Relaxed structures from a DFT study of an N vacancy near the interface of Si3N4 on the polar faces of Al0.25Ga0.75N

They can include metastable forms and reference structures, such as a clean host or a free molecule. Learned potentials proposed many of the starting structures, and made any amorphous part.

A periodic cell (Al40Ga110H42N291Si100, charge -1), relaxed in HSE06:
583
Lattice="11.0371 11.4701 0 -11.9201 11.4701 0 -0.3003 -0.2072 23.7841" pbc="T T T"
H -4.175 10.298 0.016
H 7.31 10.317 0.022
N 0.04 6.629 0.533
N -1.719 12.666 0.467
N 9.755 12.669 0.477
N -0.404 18.101 0.531
N -2.305 4.407 0.678
N -2.747 15.877 0.672
N 0.751 3.519 0.834
N 2.127 8.897 0.848
N -0.911 9.677 0.827
N -7.177 11.07 0.766
N 4.308 11.073 0.771
N -4.929 13.442 0.786
N 6.55 13.445 0.806
N -8.092 14.18 0.827
N 3.39 14.183 0.832
N 0.31 14.991 0.832
N -5.832 16.493 0.759
N 5.648 16.494 0.767
N -1.36 21.149 0.833
N -3.173 7.369 0.92
N -6.237 8.037 0.917
N 5.245 8.041 0.91
N -3.615 18.84 0.915
N 1.677 20.366 0.852
N 3.099 5.803 0.953
N -4.005 10.413 1.003
N 7.474 10.418 1.011
N -10.288 11.879 0.959
N 1.198 11.882 0.955
N 2.656 17.275 0.962
Ga -3.177 13.962 1.234
Ga 8.302 13.964 1.248
Ga -1.337 7.854 1.336
Al -2.224 10.964 1.316
Al 9.252 10.966 1.333
Ga -1.782 19.325 1.338
Al 0.404 1.675 1.359
Ga -0.526 4.869 1.395
Ga -3.645 5.57 1.446
Al 4.762 6.268 1.449
Ga 1.79 7.048 1.376
Al 0.843 10.186 1.427
Ga -5.382 11.737 1.414
Ga 6.1 11.738 1.431
Ga -8.561 12.358 1.433
Ga 2.924 12.36 1.438
Al -0.033 13.145 1.353
Ga -6.233 14.653 1.385
Ga 5.246 14.657 1.401
Ga -0.967 16.342 1.39
Ga -4.087 17.041 1.437
Ga 1.341 18.517 1.383
Al 0.392 21.655 1.434
Ga 2.58 4.093 1.456
Ga -4.492 8.625 1.547
Ga 6.989 8.628 1.546
Ga -7.582 9.325 1.497
Ga 3.905 9.326 1.501
Ga 2.137 15.563 1.46
Al 4.319 17.734 1.459
N -2.248 10.927 3.231
N -3.127 13.971 3.236
N 0.356 1.751 3.274
N -0.515 4.843 3.308
N -1.375 7.835 3.294
N 0.867 10.07 3.333
N 9.227 10.928 3.25
N -0.08 13.221 3.268
N 8.352 13.98 3.256
N -6.263 14.778 3.339
N -0.952 16.315 3.301
N -1.822 19.304 3.293
N 0.411 21.537 3.34
N 2.574 4.051 3.4
N -3.654 5.542 3.368
N 4.824 6.328 3.366
N 1.735 7.109 3.371
N 6.95 8.606 3.45
N -7.586 9.313 3.421
N 3.904 9.315 3.425
N -5.395 11.663 3.361
N 6.09 11.666 3.379
N -8.431 12.415 3.379
N 3.056 12.419 3.384
N 5.221 14.786 3.359
N 2.134 15.52 3.406
N -4.096 17.006 3.356
N 4.381 17.792 3.378
N 1.284 18.576 3.377
N -4.532 8.605 3.453
Al 3.044 5.825 3.923
Ga -0.927 9.64 3.933
Ga -10.238 11.908 3.923
Ga 1.249 11.913 3.92
Ga -1.819 12.703 3.935
Ga -4.923 13.473 3.916
Ga 6.558 13.476 3.934
Ga -2.713 15.743 3.932
Al 2.593 17.295 3.929
Ga 0.803 3.515 3.967
Ga -2.275 4.281 3.954
Ga -0.03 6.602 3.995
Ga -3.147 7.336 3.981
Al -6.266 8.072 4.018
Al 5.225 8.072 4.026
Al 2.147 8.848 4.005
Ga -4.024 10.428 3.967
Ga 7.453 10.419 3.991
Ga -7.136 11.136 4.033
Ga 4.348 11.136 4.044
Ga 9.656 12.705 3.95
Ga -8.02 14.216 3.982
Ga 3.462 14.22 3.993
Ga 0.361 14.987 3.965
Al -5.84 16.514 3.956
Al 5.645 16.52 3.979
Ga -0.486 18.076 4.008
Ga -3.592 18.802 3.979
Al 1.692 20.316 4.006
Ga -1.38 21.101 3.956
N 3.001 5.837 5.847
N -5.836 16.491 5.827
N -1.382 1.218 5.9
N 0.775 3.538 5.92
N -2.226 4.296 5.902
N -0.026 6.552 5.943
N -3.141 7.353 5.915
N -6.289 8.122 5.895
N 5.211 8.12 5.905
N 2.178 8.845 5.905
N -0.934 9.64 5.882
N -4.052 10.444 5.917
N 7.424 10.429 5.943
N -10.234 11.916 5.893
N 1.259 11.924 5.892
N -1.816 12.68 5.883
N -4.933 13.412 5.882
N 6.548 13.419 5.904
N -8.034 14.205 5.919
N 3.455 14.215 5.932
N 0.336 15.007 5.917
N -2.654 15.74 5.868
N 5.663 16.508 5.863
N 2.547 17.311 5.855
N -3.593 18.801 5.904
N 1.716 20.313 5.906
N -1.398 21.091 5.909
N -7.112 11.118 5.981
N 4.373 11.12 5.992
N -0.491 18.029 5.957
Ga -2.716 2.492 6.518
Ga 2.573 4.045 6.522
Al -0.494 4.796 6.527
Ga -3.607 5.552 6.502
Ga 4.782 6.311 6.518
Al 1.73 7.087 6.497
Ga -1.361 7.865 6.536
Ga -4.504 8.636 6.506
Al -7.59 9.355 6.526
Al 3.914 9.35 6.542
Ga -2.262 10.904 6.541
Al -5.373 11.671 6.526
Al 6.113 11.669 6.542
Ga -3.157 13.949 6.496
Ga -6.256 14.712 6.518
Ga 5.228 14.721 6.539
Ga 2.126 15.516 6.527
Al -0.939 16.265 6.522
Ga -4.055 16.985 6.452
Ga 4.324 17.784 6.521
Al 1.261 18.559 6.508
Ga 0.386 1.731 6.562
Ga 7.001 8.606 6.559
Ga -10.66 10.132 6.563
Ga 0.843 10.138 6.553
Ga 9.211 10.906 6.562
Ga -8.473 12.422 6.562
Ga 3.017 12.427 6.57
Ga -0.054 13.201 6.556
Ga -1.854 19.318 6.599
N -4.121 16.891 8.334
N -0.485 4.79 8.421
N -3.656 5.552 8.436
N 1.738 7.091 8.384
N -4.535 8.615 8.448
N -7.564 9.319 8.415
N 3.955 9.313 8.433
N -5.383 11.664 8.427
N 6.104 11.68 8.438
N -3.159 13.921 8.431
N -0.927 16.258 8.412
N 1.253 18.565 8.397
N 0.421 1.702 8.529
N -2.721 2.506 8.456
N 2.616 4.006 8.481
N -6.666 6.312 8.478
N 4.839 6.307 8.473
N -1.367 7.901 8.475
N 6.995 8.58 8.507
N -10.65 10.18 8.531
N 0.862 10.182 8.524
N -2.258 10.892 8.49
N 9.218 10.92 8.506
N -8.503 12.454 8.519
N 2.99 12.467 8.529
N -0.019 13.164 8.524
N -6.307 14.709 8.467
N 5.19 14.753 8.494
N 2.168 15.476 8.484
N -1.903 19.351 8.551
Ga -2.279 4.312 9.033
Ga -0.026 6.601 9.028
Ga -3.162 7.355 9.018
Al -6.261 8.085 9.03
Ga -2.721 15.734 8.988
Al -5.825 16.455 9.024
Ga -1.388 1.241 9.115
Ga 0.85 3.518 9.132
Al -5.38 5.034 9.055
Ga 3.041 5.813 9.097
Al 5.273 8.072 9.074
Ga -9.337 8.855 9.118
Ga 2.181 8.851 9.118
Ga -4.047 10.397 9.081
Ga 7.44 10.393 9.103
Ga -7.17 11.124 9.061
Ga 4.325 11.128 9.073
Ga -1.826 12.685 9.103
Ga -4.941 13.45 9.077
Ga 6.542 13.466 9.098
Al -8.028 14.211 9.099
Al 3.454 14.229 9.107
Ga 0.395 14.988 9.13
Ga 2.557 17.288 9.096
Ga -0.527 18.086 9.065
Ga -0.905 9.682 9.191
Al -10.206 11.917 9.173
Al 1.283 11.921 9.168
Ga -3.683 18.637 9.235
Ga -1.383 21.147 9.226
N -5.364 5.02 10.948
N -3.129 7.385 10.926
N -6.268 8.086 10.917
N -2.701 15.732 10.905
N -5.827 16.408 10.912
N -2.281 4.337 10.957
N 3 5.86 11.042
N 0.002 6.652 10.952
N 5.345 8.095 10.956
N -4.038 10.4 11.044
N 7.439 10.521 11.044
N -7.206 11.044 11.002
N 4.272 11.057 11.01
N -1.845 12.748 11.045
N -4.881 13.429 11.048
N -8.018 14.229 10.998
N 3.454 14.248 11.006
N 2.486 17.334 11.042
N -0.56 18.195 10.981
N -1.394 1.356 11.051
N 0.836 3.522 11.126
N -9.3 8.822 11.084
N 2.226 8.81 11.084
N 1.248 11.929 11.089
N -10.2 11.96 11.094
N 6.593 13.489 11.067
N 0.369 14.987 11.122
N -0.901 9.749 11.208
N -1.293 21.359 11.236
Ga -4.042 17.151 11.324
Ga -0.501 4.878 11.526
Ga 4.85 6.279 11.547
Ga -0.975 16.38 11.497
Al 0.373 1.735 11.644
Al -2.693 2.606 11.58
Ga -3.624 5.63 11.584
Ga -6.724 6.281 11.56
Ga -1.369 7.901 11.602
Ga -4.494 8.592 11.563
Ga 7.287 8.643 11.6
Al -7.551 9.265 11.601
Al 4.004 9.254 11.601
Ga -5.445 11.626 11.586
Ga 6.02 11.671 11.597
Al -0.09 13.192 11.639
Al -3.133 14.036 11.554
Ga -6.247 14.683 11.621
Ga 5.218 14.719 11.629
Al 1.697 7.079 11.677
Ga -2.336 11.018 11.748
Ga 9.149 11.09 11.747
Ga -8.422 12.449 11.699
Ga 3.036 12.442 11.705
Al 1.167 18.575 11.675
Ga -2.003 19.594 11.678
Ga 2.628 4.076 11.773
Ga 2.145 15.543 11.782
Ga 0.971 10.118 11.86
Ga -10.504 10.161 11.877
H 0.254 1.531 13.222
H -0.203 12.999 13.219
H -8.138 12.609 13.295
H 3.262 12.601 13.289
N -3.788 17.311 13.305
N -2.539 2.957 13.391
N -5.822 11.48 13.419
N 5.65 11.51 13.431
N -2.991 14.432 13.355
N -1.114 16.692 13.428
N -0.679 5.208 13.454
N -3.401 5.774 13.499
N -6.476 6.107 13.457
N 5.037 6.104 13.454
N 1.394 7.167 13.548
N -1.488 7.818 13.496
N -4.501 8.277 13.452
N 6.983 8.315 13.484
N -7.414 8.692 13.556
N 4.058 8.692 13.558
N 0.962 18.635 13.556
N -1.889 19.351 13.57
N 2.959 4.289 13.657
N -6.349 14.607 13.726
N 5.124 14.618 13.739
N 2.501 15.753 13.662
N 1.57 9.844 13.819
N -9.879 9.851 13.824
N -2.903 11.489 13.799
N 8.577 11.499 13.816
H -0.457 16.024 13.848
Si -2.778 16.078 13.834
H -0.015 4.543 13.875
Si -2.323 4.575 13.932
H -7.203 9.626 13.94
H 4.269 9.625 13.945
H -5.375 14.849 13.934
H 6.095 14.875 13.949
Si -3.083 7.415 14.006
Si -5.991 7.615 14.041
Si 5.496 7.623 14.031
Si -3.506 18.911 13.976
Si -0.212 6.848 14.112
Si -0.646 18.325 14.115
Si -7.358 16.129 14.207
Si 4.1 16.127 14.218
H 0.456 2.659 14.303
Si 2.384 8.361 14.311
H -0.005 14.145 14.288
Si 1.95 19.825 14.313
H -2.161 11.007 14.356
H 9.316 10.997 14.356
Si -6.332 12.818 14.429
Si -4.522 11.205 14.487
Si 6.954 11.201 14.489
Si 5.169 12.835 14.461
Si -3.094 13.22 14.544
Si 8.398 13.206 14.574
N 0.561 3.399 15.007
N 0.1 14.878 15
Si 2.182 3.915 15.119
Si -10.576 10.61 15.113
Si 0.89 10.624 15.108
N -4.67 12.87 15.135
Si 1.721 15.383 15.125
N 6.819 12.87 15.161
N -10.393 12.283 15.383
N 1.078 12.295 15.381
N -0.814 10.678 15.528
N -2.742 15.841 15.517
N -1.243 22.13 15.531
N -2.265 4.33 15.599
N -3.014 7.864 15.713
N -8.551 14.218 15.706
N 2.92 14.225 15.713
N -3.473 19.292 15.716
N -1.374 1.85 15.77
N -5.789 7.661 15.754
N 5.673 7.662 15.751
N -4.889 10.19 15.787
N 6.587 10.188 15.791
N -7.264 11.945 15.766
N 4.216 11.957 15.774
N -1.84 13.338 15.752
N -0.386 6.797 15.866
N -7.217 16.309 15.946
N -0.824 18.255 15.872
Si -0.854 3.469 16.023
N -8.668 8.051 16.009
N 2.797 8.063 16.008
Si -1.341 14.969 15.983
N 4.253 16.316 15.951
Si -0.096 0.815 16.136
Si -0.552 12.31 16.127
Si -8.896 12.658 16.142
Si 2.579 12.663 16.144
H -2.913 16.625 16.13
H -2.421 5.121 16.207
N 1.948 5.262 16.252
Si -4.445 8.599 16.286
Si 7.028 8.586 16.278
N 1.496 16.722 16.265
Si -1.672 7.592 16.746
Si -7.105 7.936 16.747
Si 4.363 7.944 16.744
N 1.273 10.043 16.749
Si -2.119 19.048 16.739
N -10.196 10.027 16.752
Si -6.212 10.874 16.771
Si 5.267 10.875 16.775
Si -7.388 14.82 16.837
Si 4.087 14.825 16.843
H -5.517 13.523 16.915
H 5.966 13.534 16.925
Si 0.493 5.76 17.003
Si 0.037 17.221 17.006
Si 3.442 5.401 17.052
Si -0.378 10.223 17.145
Si 2.991 16.873 17.059
Si -0.81 21.672 17.148
Si -8.969 9.165 17.443
Si 2.499 9.177 17.439
N -7.236 9.583 17.379
N 4.234 9.59 17.378
N -0.895 15.694 17.444
N -0.408 4.223 17.468
N -6.235 13.832 17.576
N 5.243 13.841 17.582
H -4.669 6.058 17.695
H -5.118 17.535 17.695
N -1.181 8.929 17.784
N -9.329 12.834 17.789
N 2.149 12.835 17.791
N -1.626 20.387 17.782
N -0.147 0.318 17.86
N -2.077 6.441 17.941
N 4.048 6.712 17.95
N -0.602 11.808 17.853
N -2.524 17.91 17.946
N -4.399 8.776 18.004
N 7.073 8.776 18
N -5.078 11.599 18.03
N 6.399 11.601 18.033
N 3.609 18.18 17.954
N 3.496 4.013 18.059
N 3.054 15.486 18.067
H -9.893 12.1 18.187
H 1.587 12.101 18.191
N 0.601 6.755 18.439
N 0.157 18.215 18.444
H -3.182 13.615 18.508
H 8.307 13.621 18.517
Si -3.548 6.002 18.648
Si -3.995 17.474 18.645
Si -4.114 10.368 18.727
Si 7.362 10.366 18.725
Si -9.248 14.209 18.794
Si 2.232 14.209 18.798
Si -1.415 3.898 18.903
Si -1.875 15.368 18.892
N -1.828 2.217 18.978
Si -6.017 12.758 19.005
Si 5.461 12.76 19.009
N -2.288 13.687 18.983
N -3.123 4.439 19.199
Si -0.911 6.521 19.226
N -9.371 8.847 19.182
N 2.105 8.854 19.181
N -3.577 15.909 19.192
Si -1.358 17.987 19.227
Si -1.117 0.689 19.273
Si -1.565 12.167 19.273
N -2.505 10.68 19.352
N 8.972 10.677 19.35
Si -1.372 9.306 19.484
Si -1.817 20.771 19.48
Si -4.979 8.132 19.565
Si 6.496 8.133 19.562
Si 4.268 6.288 19.667
Si 3.827 17.756 19.671
N 1.297 3.038 19.823
Si 1.6 7.274 19.784
N -6.942 11.414 19.808
N 4.537 11.416 19.812
N 0.856 14.507 19.821
Si 1.157 18.739 19.785
N -0.549 4.987 19.932
N -0.997 16.447 19.924
N -8.114 13.772 19.983
N 3.368 13.774 19.987
N -6.504 16.384 20.029
N 4.98 16.385 20.033
N 2.558 5.869 20.125
N -3.982 6.868 20.098
N -6.585 7.933 20.119
N 4.89 7.934 20.118
N 2.118 17.337 20.127
N -4.428 18.339 20.098
N -1.583 7.783 20.168
N -4.841 9.76 20.167
N 6.636 9.76 20.167
N -5.53 13.963 20.221
N 5.953 13.964 20.224
N -2.027 19.25 20.17
Si -4.376 4.064 20.294
Si -4.823 15.534 20.29
N -0.028 9.898 20.436
Si -9.763 10.066 20.417
Si 1.716 10.069 20.421
N -9.785 11.793 20.357
N 1.696 11.796 20.358
N -0.47 21.364 20.43
Si 1.123 4.665 20.467
Si 0.675 16.132 20.463
Si -6.697 9.747 20.647
Si 4.782 9.748 20.649
Si -7.031 14.844 20.61
Si 4.451 14.845 20.614
Si -8.152 12.208 20.651
Si 3.328 12.209 20.656
Si 1.125 1.604 20.902
H -0.386 10.711 20.95
Si 0.685 13.076 20.901
H -0.828 22.174 20.948
N -0.493 0.939 20.997
N -0.934 12.412 20.994
Si -2.788 7.38 21.317
H 0.146 8.225 21.349
Si -3.233 18.849 21.317
H -0.298 19.693 21.347
N 0.693 7.367 21.399
N 0.25 18.836 21.4
N -8.34 9.892 21.512
N 3.139 9.894 21.516
Si -4.22 10.096 21.764
Si 7.259 10.093 21.765
N -4.133 4.327 22.034
N -3.548 11.749 22.018
N 7.931 11.747 22.021
N -4.576 15.797 22.029
N 0.77 4.829 22.181
N -1.936 6.033 22.212
N -3.283 8.746 22.174
N 8.195 8.745 22.175
N -5.95 10.153 22.25
N 0.325 16.3 22.178
N -2.379 17.502 22.209
N 5.529 10.152 22.252
H -4.351 12.296 22.343
H 7.127 12.294 22.344
N -7.857 12.411 22.329
N 3.624 12.412 22.334
N -7.416 15.115 22.267
N 4.066 15.115 22.271
Si -1.669 1.253 22.378
N 1.664 2.298 22.392
N -1.373 3.034 22.384
H -6.017 6.14 22.399
H 5.459 6.14 22.392
Si -2.109 12.725 22.374
N 1.224 13.77 22.392
N -1.814 14.504 22.381
Si -0.17 6.24 22.493
Si -0.614 17.711 22.492
Si -2.523 4.406 22.689
Si -2.965 15.876 22.684
Si -7.431 10.828 22.8
Si 4.051 10.829 22.805
Si -6.161 16.22 22.79
Si 5.32 16.22 22.796
Si 0.366 3.349 22.895
Si -8.503 13.882 22.891
Si 2.978 13.883 22.896
Si -0.076 14.82 22.893
H 1.897 8.68 23.613
H -1.255 9.452 23.589
H 1.44 20.147 23.616
H -1.708 20.928 23.595
H -3.526 7.322 23.695
H -6.507 7.879 23.682
H 4.975 7.89 23.676
H -3.967 18.799 23.691
